First-principles data

r²SCAN run on O diffusion along the (11-24)[1-100] symmetric tilt grain boundary in hcp Ru (remark: this method missed its lab check) finished: ΔE for moving the solute from its most stable bulk Ru site to the segregation site (negative = downhill) = -1.96 eV